DFT results

Rb3ErV2O8 (P-3m1), (11-20) biaxial strain, ε = +1.2%; TM (remark: not the ground state); net spin moment 0.21 Bohr magnetons per atom
Pb4CdS4Te (I4/m); HSE06; calculated band gap 1.25 eV
BaScLiSSe2 (Cmcm); PBEsol; formation energy -1.83 eV per atom
Ta2CoAl3 (P63/mmc); HSE06 (remark: doubtful: it includes the strain energy of another functional's geometry); formation energy -0.37 eV per atom